Simulation summary

| compound | space group | method | atomic volume [Å³/atom] |
|---|---|---|---|
| AgBC4N4 | P-43m | r2SCAN meta-GGA | 19 |
| LaAg2Al2 | I4/mmm | MACE-MPA-0 (machine-learned potential) | 22 |